r²SCAN+D3(BJ) run on Bi2OS2 (space group P4/nmm, no. 129) finished: V/N = 21.7 Å3/atom
SevenNet-l3i5 (machine-learned potential) run on NiCdZnSn (space group P3m1, no. 156) finished: V/N = 19.6 Å3/atom